Computed values

TaMo2N3 (P-6m2) by PBEsol -> atomic volume 10 Å^3/atom